PBE predicts that orthorhombic Na2S3Sb2Se (Imm2) has a mass per unit volume of 4.134 g/cm3, an average nearest-neighbour interatomic distance of 2.762 Å, an a of 5.617 Å, a length of lattice vector b of 5.673 Å, a c-axis length of 11.71 Å and a mean Sb–neighbor distance (6 nearest neighbors) of 2.809 Å.

PBE gives Cd2Hg2S2TeSe (Pm) (1 + 1 superlattice) an enthalpy of formation of -0.35 eV/atom.

PBE predicts that monoclinic AlAs2GaIn2Sb2 (Pm) (1 + 1 superlattice) has a mass per unit volume of 5.011 g/cm3, an average nearest-neighbour interatomic distance of 2.605 Å, an a of 7.206 Å, a length of lattice vector b of 4.376 Å, a c-axis length of 7.563 Å and a conventional unit-cell parameter β of 90.08 degrees.

revPBE+D3(BJ) gives a two-dimensional crystal of gallium selenide (two layers, turned 180°, Se over Se) a bilayer E_bind per unit area of 0.303 J m⁻².

PET-MAD-S 1.6 (machine-learned potential) gives orthorhombic Cd2PdZn (Pmm2) a volume of 17.3 Å3/atom.

PBE+D3(BJ) gives a two-dimensional crystal of zirconium ditelluride (two layers, turned 180°, Te over Te) an E_vac − EF of 4.85 eV.

PBEsol gives orthorhombic CoFe2MnNi2Pd2 (Pmmm) (2 + 2 superlattice) a volume of 12.0 Å3/atom.

r2SCAN gives a two-dimensional crystal of vanadium disulfide (two layers, turned 180°, S over S) a calculated VBM–CBM gap of 0.00 eV.

PBEsol predicts that tetragonal MnNi3Zn4 (P4/mmm) has a density of states within about 0.4 eV of the Fermi energy of 0.489 states/eV per atom, a spin polarization near EF of -24.07 % and a maximum atom-resolved spin moment of 2.807 μ_B.

r2SCAN predicts that monoclinic Ge3Ni2Pd2Si (Pm) (2 + 2 superlattice) has a volume of 14.4 Å3/atom.

PW91 predicts that trigonal OsRu (P-3m1) (2 + 2 superlattice) has a density of states within about 0.4 eV of the Fermi energy of 0.749 states/eV per atom.

PBE+D3(BJ) predicts that 1T-tin diselenide has an a of 3.840 Å, a c-axis length of 6.006 Å, a mass per unit volume of 5.989 g/cm3, an average nearest-neighbour interatomic distance of 2.730 Å and a mean Sn–neighbor distance (6 nearest neighbors) of 2.730 Å. In experiments on it, a = 3.811 Å (CdI2 type (C6)) and the density is 6.01 g/cm³ (trigonal).